DFT results

With DD-PBE0 on HSE06 geometries, we obtain for a Tc substitutional on Zr (Tc<sub>Zr</sub>) in monoclinic ZrO<sub>2</sub> in P2<sub>1</sub>/c (charge -1, spin 1, about C1 symmetry, nucleus: Zr with 7 O at 2.05 to 2.27 Å, 3.18 Å from the atom with the most spin) (remark: hardly checked against measurements for such a metal; the isotropic part is numerically unsure by about 3 MHz; the isotropic part lacks core polarization) an isotropic hyperfine parameter a for zirconium-91 of -6.67 MHz.